## magnesium indium sulfide [I-42m]
DFT-PBEsol results
shear modulus (VRH average): 16.03 GPa
VRH-averaged elastic modulus E: 41.18 GPa
second-order elastic constant C11: 46.79 GPa
second-order elastic constant C12: 34.74 GPa
second-order elastic constant C13: 22.48 GPa